CsCu2Br2Cl (space group Cmcm) was studied in r2SCAN+rVV10 shifted to the HSE06 gap, where its refractive index extrapolated to infinite wavelength equals 1.87, its ε$_{∞}$ equals 3.48, its real refractive index (589 nm) equals 1.91, its Δn(λ → ∞) equals 0.024, its refractive-index anisotropy at 589 nm equals 0.024 and its Abbe number equals 29.

MgCo$_{2}$P$_{2}$O$_{8}$F$_{2}$ (space group P-1) was studied in r2SCAN+U shifted to the HSE06 gap, where its refractive index extrapolated to infinite wavelength equals 1.92, its ε$_{∞}$ equals 3.67, its real refractive index (589 nm) equals 2.14, its Δn(λ → ∞) equals 0.280, its refractive-index anisotropy at 589 nm equals 0.518 and its E$_{onset}$ (direct absorption, α = 1/μm) equals 2.44 eV.